Computed values

We ran Boltzmann equation in PBEsol on O4 Si1 Th1 (I4₁/amd) and found that its PBEsol mean lattice thermal conductivity κ_L at 600 K is 7.13 W/mK.